Relaxed structures from a DFT study of the reaction C2H5* → C2H5(g) (desorption of a radical) at a surface In atom on otherwise clean InAs(110)

They can include metastable forms and reference structures, such as a clean host or a free molecule. Learned potentials proposed many of the starting structures, and made any amorphous part.

A slab (As30C2H17In30, net moment 1 μB), relaxed in r2SCAN+rVV10 with the first 24 atoms held:
79
Lattice="12.9031 0 0 0 12.1652 0 0 0 27.5" pbc="T T F"
H 0 1.01 6
H 4.301 1.01 6
H 8.602 1.01 6
H 0 7.093 6
H 4.301 7.093 6
H 8.602 7.093 6
H 2.151 3.679 6.18
H 6.452 3.679 6.18
H 10.753 3.679 6.18
H 2.151 9.761 6.18
H 6.452 9.761 6.18
H 10.753 9.761 6.18
In 0 0 7.429
In 4.301 0 7.429
In 8.602 0 7.429
As 2.151 4.562 7.429
As 6.452 4.562 7.429
As 10.753 4.562 7.429
In 0 6.083 7.429
In 4.301 6.083 7.429
In 8.602 6.083 7.429
As 2.151 10.645 7.429
As 6.452 10.645 7.429
As 10.753 10.645 7.429
In 6.453 2.94 9.519
In 2.153 2.952 9.537
In 10.753 2.951 9.539
In 2.156 9.029 9.533
In 6.439 9.035 9.54
In 10.758 9.036 9.536
As 0.002 1.43 9.602
As 4.3 1.422 9.609
As 8.604 1.421 9.609
As 0.001 7.509 9.608
As 4.3 7.499 9.617
As 8.601 7.521 9.597
As 2.147 4.437 11.723
As 10.755 4.437 11.73
As 6.451 4.454 11.679
In 0.002 5.975 11.73
In 4.288 5.969 11.75
In 8.609 5.974 11.702
As 2.145 10.511 11.723
As 6.443 10.505 11.742
As 10.76 10.526 11.72
In 4.294 12.045 11.724
In 8.595 12.041 11.723
In 0.005 12.065 11.721
As 8.607 7.555 13.826
As 4.28 1.433 13.869
As 8.597 1.437 13.864
As 0.035 1.456 13.854
In 6.43 2.944 13.861
In 10.764 2.945 13.945
As 4.3 7.43 13.919
As 0.016 7.505 13.887
In 2.192 9.026 13.941
In 10.78 9.057 13.943
In 2.177 3.038 13.987
In 6.395 9.022 13.973
In 8.734 5.599 15.524
In 0.009 11.635 15.534
In 8.603 11.611 15.543
In 0.007 5.525 15.593
In 4.299 11.617 15.564
As 6.348 4.629 15.883
In 3.99 6.061 16.191
As 2.112 4.219 16.325
As 10.761 4.219 16.292
As 2.145 10.328 16.261
As 6.455 10.337 16.282
As 10.764 10.343 16.263
H 5.195 7.841 17.84
C 4.304 7.231 18.006
H 3.454 7.913 18.089
H 5.293 5.665 19.155
C 4.441 6.345 19.238
H 3.552 5.729 19.397
H 4.59 6.94 20.144
